DFT results

MACE-MPA-0+D3(BJ) (machine-learned potential) predicts that HfTiFe$_3$As$_2$ (R3m) (2/2 superlattice) has a formation energy of -0.5 eV/atom.